When a C atom (bonded to O and Mo, and to N of the surface) of intact adsorbed Mo(CO)6 on clean (10-10) surface of GaN (surface coverage 1.01 nm⁻²) is calculated with r²SCAN on r²SCAN+rVV10 geometries, the Bader effective charge of carbon in the ground state is 1.06 e.
We ran r²SCAN-D4/SMD//B3LYP-D4 on the aqueous cleavage of the Ge-Si bond of GeH2(SiH3)-SiH3 (a cluster model of SiGe) by OH⁻ (2 further explicit waters, etchant at 1 mol/L, direct path with no adduct) (remark: this method missed its lab check; the change with temperature is unreliable; ωB97M-V's barriers for Ge and SiGe are far above those from measured etch rates) and found that its log10 of the Eyring rate constant per bond (s⁻¹) at 80 °C and 1 M etchant is -3.6.
When *Ru(C2H5)Cl3 → *Ru(C2H4)Cl3 + *H on the Al/Ru-terminated RuAl(110) facet is calculated with r²SCAN+rVV10//rev-vdW-DF2 (remark: the same calculation in rev-vdW-DF2 missed its lab check; the slab's lower magnetic state isn't used), the reaction barrier measured from the adsorbed reactant is 0.49 eV.
When interstitial H near the interface of pseudomorphic Ge on Si(001) (5.8 Å on the Ge side of interface 1, coordinated by 2 Ge at charge +1 and by 1 Ge at charge -1) is calculated with TASK (remark: one site in one model; a metastable level in HSE06; a charge may be bound only by the small cell; the same calculation in HSE06 missed its lab check), the thermodynamic transition level ε(+1/0) relative to the Ge valence band maximum is 0.18 eV.
When interstitial O in amorphous InGaZnO4 of low density (5.24 g/cm³) (at a site where it rests at charge 0 as a peroxide ion, with O bonded to Ga at 1.89 Å, Zn at 2.11 Å, and O bonded to Ga at 1.93 Å, Zn at 2.18 Å, Fermi level at the conduction band minimum, against ½O2) is calculated with HSE (remark: a learned potential made the glass; not checked against measurements, and a related check on crystals missed; one site in one model; includes a lasting rearrangement of the glass), the energy of formation for charge state -2 is -1.50 eV.
When K replacing Au at the Σ7 (321)[-111] symmetrical tilt grain boundary in face-centred cubic Au (one K atom per 0.32 nm² of GB area, tension normal to the GB at 0 K, lateral lattice parameters fixed, 44-site bicrystal, minimum width 5.1 Å, GB spacing 12 Å) is calculated with GGA-PBEsol (remark: not checked against measurements; the boundary with K gave way in part first, so it may depend much on the loading steps; less sure, as a step didn't converge), the ideal tensile strength change vs. pristine GB is -39.9 %.
When polar orthorhombic (Pca21) HfO2 with Mg on 3.12% of the cation sites and Nb on 6.25% of the cation sites (stress-free, one quasi-random Hf29Nb2MgO64 cell, lowest unconstrained path found for polarization reversal in 32 formula units) is calculated with GGA-PBEsol (remark: not checked against measurements), the ferroelectric switching barrier is 54.1 meV per formula unit.
When a near-interface Si dangling-bond defect backed by one N and two C at nitrided SiO2 on 4H-SiC(11-20) (0.6 Å into the 4H-SiC from interface 1, total charge 0, reaction: Si• + H2O → Si-OH + H) is calculated with LC-ωPBE + transition-state theory with a kT/h prefactor (remark: one path at one site in one model; the bonds that change differ from those named; the reactants have a lower arrangement; not checked against measurements), the base-10 logarithm of the zero-point-corrected forward rate in s⁻¹ at 125 °C is 2.8 and the base-10 logarithm of the zero-point-corrected forward rate in s⁻¹ at 400 °C is 7.1.
When wurtzite AlN:Mg,Hf (12.5 cation% Mg, 12.5 cation% Hf, dopants filling adjacent basal cation planes sequentially) (lowest unconstrained ferroelectric switching pathway identified for 48 f.u., Al36Mg6Hf6N48 supercell, zero external stress) is calculated with r²SCAN (remark: not checked against measurements), the ferroelectric switching barrier is 78.0 meV per formula unit.
We ran r²SCAN+rVV10 on Ruddlesden-Popper Sr5Ti4O13 with Ti-site Zr substitution (x = 1/2 per formula unit) (stress-free C2 structure) (remark: not checked against measurements) and found that its O weight at the valence band maximum (VBM) is 0.98 and its Ti character of the CBM is 0.95.
We ran r²SCAN+rVV10 on the band of the skeletal bend at CH bonded to two C and Zr (the lower in wavenumber of 2 such; 2 modes per cell) at the reacting site after the step O-SiMe3* + ZrCp(NMe2)3 → O-Zr(C5H5)(NMe2)2* + SiMe3(NMe2) (earlier: SiMe3(NMe2) binds at O-H and loses NMe2 as HNMe2) on α-cristobalite SiO2(101) surface with 4.9 single silanol groups per nm² (1.6 nm² supercell) (remark: not checked against measurements; the product may have lower forms) and found that its IR intensity per cell with the field normal to the surface is 0.2 km/mol.
We ran HSE06 on r²SCAN geometries on an O atom (bonded to 2 Ga and 1 Zn; 3.61 Å from the defect) at an O vacancy holding two H (charge 0; as two H on metals; the missing O was bonded to 2 Ga and 1 Zn; nearest metals Ga at 1.8 Å, Ga at 2.4 Å, Zn at 2.6 Å, Ga at 3.0 Å and Ga at 3.6 Å) in amorphous In-Ga-Zn oxide (In:Ga:Zn = 1:4:1) (remark: such values missed their lab check; a learned potential made the glass; includes a lasting rearrangement of the glass) and found that its nuclear quadrupole coupling constant C_Q of ¹⁷O is 5.78 MHz.
We ran PBEsol ΔSCF on r²SCAN+rVV10 geometries on an F atom (bonded to C; one of 2 alike) of intact adsorbed CF3 on Ir(111), with a quarter layer of O in fcc hollows (2×2) (coverage 0.98 per nm²) (remark: not checked against measurements; a bond of the surface opens) and found that its F 1s binding energy shift relative to F bonded to H in gas-phase HF (work function of the adsorbate-free surface added) is -1.89 eV.
When the aqueous cleavage of the Si-Ge bond of Si(OH)3-GeH3 (a cluster model of SiGe) by OH⁻ with N(CH3)4⁺ (3 further explicit waters, etchant at 1 mol/L, its parts already together, associative path) is calculated with ωB97M-V/SMD//B3LYP-D4 (remark: this method missed its lab check), the reactant-complex free energy at 25 °C, referenced to the free reactants is -23.6 kJ mol⁻¹, the ΔG‡(TS1) vs. separated reactants (Si–O formation, 25 °C) is 32.4 kJ mol⁻¹, the G_rel of the 1st intermediate (adduct, T = 25 °C, referenced to separated reactants) is -5.4 kJ mol⁻¹, the free energy of the second transition state (Si–Ge bond breaking) relative to the isolated reactants at 25 °C is -3.1 kJ mol⁻¹, the second-intermediate free energy referenced to the free reactants (bond broken, entering group bonded to the centre, 25 °C) is -57.3 kJ mol⁻¹ and the TS3 free energy referenced to the free reactants (H transfer, 25 °C) is -38.1 kJ mol⁻¹.
When the reaction COOH* → COH* + O* on Rh(100) is calculated with r²SCAN+rVV10//rev-vdW-DF2 (remark: the same calculation in rev-vdW-DF2 missed its lab check), the reaction barrier measured from the adsorbed reactant is 1.13 eV.
When the reaction AlMe3 → AlMe2* + Me* (dissociative adsorption) on rutile-phase TiO2(110) without adsorbates (surface cell area 1.15 nm²) is calculated with ωB97M-V//r²SCAN+rVV10 (remark: not checked against measurements; sensitive to the slab's thickness), the pre-reaction adsorption energy, negative when bound is -1.65 eV and the reaction energy ΔE, separated reactants → product, at the most favorable site found is -2.43 eV.
We ran RPBE//r²SCAN+rVV10 on the ligand transfer F* + SiCl4 → Cl* + SiFCl3, which hands Cl to the added Zr atom (originally bonded to 6 F; already with 1 Cl in place of as many F) on β-ZrF4(100) with one added ZrF4 unit (1.54 nm² cell) (remark: r2SCAN+rVV10 missed its lab check on barriers) and found that its activation energy from the adsorbed state is 0.48 eV, its transition-state energy relative to the separated reactants is 1.22 eV, its barrier for the reverse step, starting from the adsorbed products is 0.80 eV and its overall activation barrier including product desorption (maximum energy increase from any state to a subsequent one) is 1.22 eV.
We ran CCSD(T)//ωB97X-D3(BJ) on the gas-phase ion-pair formation e⁻ + PhNMe2 → C7H8N⁺ (SMILES C[N]c1ccccc1) + CH3⁻ + e⁻ (parent molecule: N,N-dimethylaniline) (remark: not checked against measurements) and found that its Eth (thermochemical, 0 K) is 10.55 eV.
We ran HSE on Sb on N's site in wurtzite AlN (space group P63mc) (net spin 0 μB at charge +6 and 1 μB at charge +5) (remark: one charge is never the lowest (negative U); an unsure charge correction) and found that its transition level (6+/5+) above Ev is 0.83 eV and its transition level (6+/5+) below Ec is 4.77 eV.
We ran r²SCAN on r²SCAN+rVV10 geometries on a C atom (in C7H12NOZr; bonded to H, 2 C and Zr; one of 5 alike) of the adsorbed product of the step O-Zr(C5H5)(NMe2)2* + H2O → O-Zr(C5H5)(NMe2)(OH)* + HNMe2 (earlier: ZrCp(NMe2)3 binds at O-H and loses NMe2 as HNMe2) on hydroxylated monoclinic HfO2(-111), with 2.3 terminal OH and 2.3 bridging OH per nm² (coverage 0.76 per nm²) (remark: the product may have lower forms) and found that its Bader effective charge of carbon in the ground state is -0.18 e, its final-state partial charge on C from Bader analysis, including the charge of the core hole is -1.27 e, its ΔN_Bader of the adsorbate (core-hole state minus ground state, overestimates charge transfer) is 0.20 and its max–min spread in initial-state C 1s chemical shifts among like atoms is 0.08 eV.
When an O atom (bonded to 4 In at 2.15 to 2.48 Å) in amorphous In-Zn oxide (In:Zn = 5:1) (defect-free, quenched sample 5) is calculated with HSE06 on r²SCAN geometries (remark: such values missed their lab check; a learned potential made the glass; the sign means little, as η is near 1), the nuclear quadrupole coupling constant C_Q of ¹⁷O is 1.83 MHz.
When Ru interstitial in a-Sc2O3 (charge state 0, averaged over cells) is calculated with HSE06 on r²SCAN geometries (remark: not checked against measurements; a learned potential made the glass), the overall barrier to travel 10 Å from the most stable position is 2.35 eV.
We ran B3LYP-D4/C-PCM with no outer waters on [Cu(C2H2N3)(C2H3N3)(H2O)3]+ in water (square pyramidal, doublet, ligand bound by 2 ring N, protonated at ring N; ligand, in any protonation state: 1,2,4-triazole) and found that its length of the O–H bond to the most positive H atom is 0.972 Å, its zero-point energy correction is 485.7 kJ mol⁻¹ and its Cu coordination number is 5.
We ran HISS on a V_N+H defect near the interface of a pseudomorphic Al0.25Ga0.75N film on GaN(0001) (1.0 Å into the Al0.25Ga0.75N from interface 1, the Ga face, (0001), of GaN against Al0.25Ga0.75N) (remark: one site in one model; shallow levels aren't counted; the passivant doesn't stay bonded at the defect; its depth differs with its charge) and found that its thermodynamically stable charge state for EF at the GaN valence band maximum is 4 e and its stable charge q at the GaN conduction-band edge Fermi level position is 0.00 e.